First-principles data

formula & case & method & remark & initial-state In 1s binding-energy shift (relative to its element's mean in the defect-free film) [eV] & initial-state In 1s binding-energy shift (relative to the same atom without the defect) [eV] \\
\hline
amorphous InGaZnO4 with a low mass density of 5.53 g cm⁻³ & In atom (bonded to 5 O; 2.70 Å from the defect) at an O vacancy (charge 0; the missing O was bonded to 3 In and 1 Ga; nearest metals In at 1.5 Å, Ga at 1.8 Å, In at 2.6 Å, In at 2.7 Å and Ga at 3.2 Å) & r²SCAN & not checked against measurements; a learned potential made the glass; includes a lasting rearrangement of the glass; with the core hole its sign may differ & 0.08 & 0.23 \\